First-principles data

Formula & Symmetry & Case & Theory & Remark & Result \\
\hline
reaction 74/7 Ni2Si(s) + Ni(CO)4(g) → 5/7 Ni31Si12(s) + 2 SiO2(s) + 4 C(s) & - & - & RPBE//rev-vdW-DF2 & this method missed its lab check, putting depositions too far uphill & reaction energy (electronic) -7.11 eV; ΔG_rxn (200 °C, each gas at 1 bar) -5.35 eV; ΔG_rxn (300 °C, each gas at 1 bar) -5.01 eV; ΔG_rxn (400 °C, each gas at 1 bar) -4.67 eV \\
rutile germanium(IV) oxide & No. 136 & Co-on-Ge substitution (Co_{Ge}), in its lowest form at each charge & DD-r2SCAN & not checked against measurements & relaxation volume (charge state -2, electron reservoir at the VBM) 7.5 Å3; relaxation volume in charge state -2 with the Fermi level at the conduction band minimum -9.2 Å3 \\
indium monophosphide (InP) & - & Sc-on-In substitution (Sc_{In}), with the pure elements as reservoirs & r2SCAN+rVV10 with HSE06 band edges & not checked against measurements & formation energy for E_F in the middle of the band gap -1.38 eV; equilibrium charge state for a mid-gap Fermi level 0.00 e \\
a-In2O3 & - & In atom (bonded to 5 O and 1 H; to 5 O without the defect; 2.26 Å from the defect) at interstitial H (charge -1; as H on metal; nearest metals In at 1.8 Å, In at 2.3 Å, In at 2.5 Å, In at 2.5 Å and In at 3.2 Å) & r2SCAN & such values missed their lab check, which had only other elements; a learned potential made the glass; usually not the lowest form at this charge & ¹¹⁵In quadrupolar coupling constant C_Q 280 MHz; quadrupolar asymmetry 0.78 \\
aluminium nitride (AlN) & - & Ti-on-Al substitution (Ti_{Al}), charge +1, no free-carrier scattering, averaged over directions & HSE06 (partly with r2SCAN force constants) + T-matrix and Boltzmann transport & the same calculation in r2SCAN missed its lab check on dopants that give free carriers; the defect's scattering is probably a little low & defect concentration for a 10% reduction in lattice thermal conductivity at 300 K 1.7e+19 cm^-3; defect concentration for a 50% reduction in lattice thermal conductivity at 300 K 2.7e+20 cm^-3 \\
one Br atom replacing one Si atom 3.1 Å under the Si-terminated (111) face of TiSi2 in the C54 structure & - & axes a < b < c & BEEF-vdW on rescaled rev-vdW-DF2 geometries & the same calculation in rev-vdW-DF2 missed its lab check on pure metals; the clean surface is partly reconstructed & substitution energy of Br for Si (Br referenced to gas-phase HBr minus ½ H2, Si to solid Si) 2.54 eV; segregation energy relative to the equivalent site 4.4 Å below the surface (negative if this site is favored) -0.02 eV \\
a free-standing (001) film of 6 cation layers cut from monoclinic (P21/c) ZrO2 & - & with 1 × (O replaced by 2 Cl) on each face per 27 Å² cell & r2SCAN+rVV10 & not checked against measurements & interlayer spacing between cation layers 1 and 2 (numbered from the surface, averaged over both faces) 2.396 Å; interlayer spacing between cation layers 2 and 3 (numbered from the surface, averaged over both faces) 2.532 Å; interlayer spacing between cation layers 3 and 4 (numbered from the surface, averaged over both faces) 2.556 Å \\
a-InGaZnO (In:Ga:Zn = 2:1:1) & - & O atom (neighbours Ga at 1.88 Å (which has 4 O), In at 2.12 Å (5 O), In at 2.27 Å (6 O), In at 2.51 Å (5 O); 2.84 Å from the defect) at an O vacancy holding one H (charge +1; as H on metal; the missing O was bonded to 3 In and 1 Ga; nearest metals In at 2.0 Å, Ga at 2.0 Å, In at 2.7 Å, In at 3.3 Å and Ga at 3.6 Å) & LAK ΔSCF on r2SCAN geometries & not checked against measurements; a learned potential made the glass; without the cell's charged background, about 0.2 eV higher per unit of positive charge & O 1s core-level binding energy shift relative to the O average in the defect-free film 0.58 eV \\
a-InGaZnO4 & - & O atom (bonded to 1 In, 1 Ga and 2 Zn; to 2 In and 2 Zn without the defect; 3.71 Å from the defect) at an O vacancy holding one H (charge -1; as H on metal; the missing O was bonded to 2 In, 1 Ga and 1 Zn; nearest metals In at 2.1 Å, Ga at 2.1 Å, Zn at 2.2 Å, In at 2.3 Å and Zn at 3.3 Å) & LAK on r2SCAN geometries & such values missed their lab check; a learned potential made the glass; it may ionize in a larger cell; metals trap two of the electrons, and in HSE06 such forms are almost never as stable as charge +1 & ¹⁷O C_Q -1.86 MHz \\
H-terminated Si0.5Ge0.5(100)-(2×1) (one H per dimer atom) & - & Cl atom (in ClMoO2; bonded to Mo) of the adsorbed product of the step Si-H* + MoO2Cl2 → Si-MoO2Cl* + HCl, coverage 0.82 per nm² & HSE06 ΔSCF on r2SCAN+rVV10 geometries & its lab check passed, but had no case like this; one random arrangement of the alloy; the product may have lower forms; less sure, as electrons probably drifted into a level that the hole pulls down & Cl 2p3/2 XPS binding energy referred to the vacuum level of the surface before adsorption and calibrated to a single measured peak 203.84 eV \\
gas-phase dissociative electron attachment e⁻ + ZrCpF2 → ZrCpF + F⁻ & - & - & r2SCAN-D4//ωB97X-D3(BJ) & not checked against measurements & minimum energy thermochemically required for the reaction at 0 K 3.37 eV \\
clean Cu(100) & - & ordered monolayer of the phosphonic acid C4H11O3P (R-PO(OH)2 → RPO3H* + ½ H2, R = butyl), 5.26 molecules per nm², 2 per cell & BEEF-vdW on rev-vdW-DF2 geometries & not checked against measurements; a proton has passed between the heads, so the equation gives their average form & reaction energy per molecule relative to the uncoated surface and gas-phase molecules (negative = favorable) -1.40 eV \\
a 5-atom Ru cluster on bare TiC(100) & - & unreacted with the surface & r2SCAN+rVV10 & this method missed its lab check & energy of the heaped or upright form less the flat-lying form 0.50 eV \\
SiO2 on (001) silicon (model 2) & - & O atom (bonded to 2 Si at 1.59 to 1.60 Å with an angle of 168°; 1.5 Å from the defect's centre; 0.3 Å into the amorphous SiO2 from the interface) at a regular Si-Si bond with added H and Cl (charge 0; 1.0 Å into the Si from the interface) in a stack & HSE06 ΔSCF & atoms' shifts narrowly missed their lab check; one small model of the interface & change in the same atom's O 1s binding energy on introducing the defect 0.43 eV \\
ceria (ceric oxide) & - & interstitial C atom (C_{i}) & r2SCAN with HSE06 band edges & a lower state may be missing & zero-phonon transition energy for hole capture by the q = +3 defect 2.32 eV; E_rel (h⁺ capture at q = +3) 0.44 eV; mean phonon energy E_ph for capture of a hole by the +3 charge state 73 meV; Huang–Rhys factor S (lower bound, hole capture, q = +3) 6.1; classical barrier ΔE_b for non-radiative hole capture in the +3 charge state 2.00 eV; luminescence band width at 300 K for capture of a hole by the defect with charge +3 0.45 eV \\
rhombohedral yttrium oxide fluoride & No. 166 & Si-on-O substitution (Si_{O}) & r2SCAN & this charge state isn't settled & local magnetic moment on the Si atom in charge state +1, within its PAW sphere 0.25 Bohr magnetons; local magnetic moment on the Si atom in charge state -1, within its PAW sphere 0.24 Bohr magnetons; local magnetic moment on the Si atom in charge state -3, within its PAW sphere -0.01 Bohr magnetons \\
gas-phase reaction e + CF3CO → CF2CO + F⁺ + 2e & - & parent molecule: trifluoroacetyl radical & PBE0-D3(BJ)//ωB97X-D3(BJ) & not checked against measurements & minimum energy thermochemically required for the reaction at 0 K 21.22 eV \\
clean TiN(100) surface & - & reaction MoOF4 → MoOF3* + F* at a full inhibitor layer of butanethiol (bound by BuSH → C4H9S* + ½ H2; 5.6 per nm²), 1.78 nm² cell & rev-vdW-DF2//r2SCAN+rVV10 & not checked against measurements; other bonds change too; the inhibitors move aside, over an unknown barrier; the reference layer relaxed to a lower form; the top may be a constrained point on the way into the layer & transition-state energy referenced to the reactants at infinite separation 0.91 eV; change in transition-state energy due to the inhibitor (inhibited − uninhibited, most favorable site on each) 4.16 eV \\
trigonal tellurium & - & interstitial Zn atom (Zn_{i}), in the growth that favours it most, with chemical potentials relative to the elements of -1.07 eV for Zn & r2SCAN+rVV10 with HSE06 band edges & an unsure finite-size correction; a lower state may be missing; not checked against measurements & formation energy at the VBM for charge state +2 1.02 eV; formation energy at the VBM for charge state +1 1.51 eV; formation energy at the VBM for charge state 0 1.83 eV; formation energy for E_F in the middle of the band gap 1.63 eV \\
gaseous TiF4(C2H4) & - & name: (ethylene)tetrafluorotitanium & ωB97X-D3(BJ) & - & Hirshfeld partial charge on titanium 0.75 e; lowest net atomic charge on F from Hirshfeld population analysis -0.22 e; maximum F partial atomic charge (Hirshfeld) -0.21 e; ethylene ligand charge (Hirshfeld) 0.11 e \\
β-trisilicon tetranitride & No. 176 & C–vacancy complex (C_{N}–v_{N}), in its lowest form at each charge & HSE06 & not checked against measurements & change in defect formation energy at -1.5% volumetric strain under hydrostatic deformation, charge state +2, Fermi level at the VBM 209 meV; change in defect formation energy at +1.5% volumetric strain under hydrostatic deformation, charge state +2, Fermi level at the VBM -223 meV; ΔE_form (-2% biaxial strain, (001) plane, q = +2, E_F at VBM) 550 meV; ΔE_form (+2% biaxial strain, (001) plane, q = +2, E_F at VBM) -787 meV; change in defect formation energy at -1% strain under uniaxial stress along [100] for charge state +2, most favorable orientation, Fermi level at the VBM 56 meV; change in defect formation energy at +1% strain under uniaxial stress along [100] for charge state +2, most favorable orientation, Fermi level at the VBM -165 meV \\
rutile TiO2 with 1 Ti replaced by Al and 1 O by Cl in a supercell of 8 formula units & - & lowest arrangement found, stress-free, space group Cm & HSE06 on r2SCAN+rVV10 geometries & not checked against measurements & calculated energy band gap 3.65 eV \\
gaseous Fe(OAc)2 & - & name: bis(acetato)iron & B2GP-PLYP-D3(BJ)//ωB97X-D3(BJ) & not checked against measurements & ionization energy without geometry relaxation 8.84 eV; AIE 8.31 eV \\
SiO2 (amorphous, surface OH: 4.1 nm⁻²) & - & band of the O-H stretch of hydrogen-bonded OH bonded to Si (the highest in wavenumber of 3 such; one mode per cell) at the reacting site before the step O-H* + O-SiMe2(NMe2)* → (O)2SiMe2* + HNMe2 (earlier: SiMe2(NMe2)2 binds at O-H and loses NMe2 as HNMe2), 1.5 nm² cell & PBEsol & such values missed their lab check in r2SCAN+rVV10; one small patch, and a learned potential made the glass & ω_harm 3464 1/cm \\
TeO2 + Br⁻ channel of DEA to gaseous TeO2Br & - & - & CCSD(T)//ωB97X-D3(BJ) & not checked against measurements & minimum energy thermochemically required for the reaction at 0 K -2.69 eV \\
monoclinic hafnium(IV) oxide & - & Mn-on-Hf substitution (Mn_{Hf}), charge -1, spin 2, about C1 symmetry, nucleus: Hf with 7 O at 2.04 to 2.27 Å, 3.3 Å from the atom with the most spin & DD-PBE0 on HSE06 geometries & - & integrated spin magnetization in the atom's Voronoi volume 0.005 electrons \\
a-InGaZnO (In:Ga:Zn = 5:1:3) & - & Ga atom (with a share of the trapped electrons; neighbours O at 1.87, 1.87 and 1.98 Å; nearest metal In at 2.71 Å; 2.09 Å from the defect) at an O vacancy holding one H (charge -1; as H on metal; the missing O was bonded to 1 Ga and 2 Zn; nearest metals Zn at 2.0 Å, Zn at 2.0 Å, Ga at 2.1 Å, In at 2.6 Å and Ga at 3.3 Å) & LAK ΔSCF on r2SCAN geometries & not checked against measurements; a learned potential made the glass; metals trap two of the electrons, and in HSE06 such forms are almost never as stable as charge +1; without the cell's charged background, about 0.2 eV higher per unit of positive charge & Ga 2p core-level binding energy shift relative to the Ga average in the defect-free film -0.16 eV \\
a-InGaZnO (In:Ga:Zn = 3:1:2) & - & O atom (bonded to 2 In and 2 Zn; 3.65 Å from the defect) at an O vacancy (charge +2; the missing O was bonded to 3 In and 1 Ga; nearest metals Ga at 2.2 Å, In at 2.3 Å, In at 2.4 Å, In at 2.5 Å and Zn at 3.2 Å) & HSE06 on r2SCAN geometries & such values missed their lab check; a learned potential made the glass & ¹⁷O C_Q 2.66 MHz \\
carborundum (SiC) & No. 186 & 1/3[-1100](0001) slip, 4H polytype, in the glide set, under 3% compressive strain along the plane's normal, counting the work against that constant stress & r2SCAN & - & modulus of the Burgers vector for this slip 1.777 Å \\
adlayer of SiH3 on the Si termination of Mo3Si(110) & - & 1.35 nm² cell & optB88-vdW//rev-vdW-DF2 & not checked against measurements; lies above a mixture of thinner and denser layers in rev-vdW-DF2 & average formation energy per adsorbate with respect to SiH4 and H2 gases, 7.4 adsorbates/nm² -0.33 eV \\
N_O in amorphous In-Ga-Zn-O (In:Ga:Zn = 2:2:1) & - & at an O site originally bonded to Ga at 1.82 Å, Ga at 1.86 Å, Zn at 1.95 Å & r2SCAN & a learned potential made the glass; not checked against measurements, and a related check on crystals missed; one site in one model & (+1/-1) charge transition level above the VBM 0.98 eV \\
W-site Mg in amorphous WN & - & mean over sites & PBEsol on r2SCAN geometries & not checked against measurements; a learned potential made the glass; only 2 sites gave a value; sites were chosen for an easy hop of the host's atom & defect-pair binding energy with a neighbouring V_W (positive: attractive, negative: repulsive) 0.07 eV \\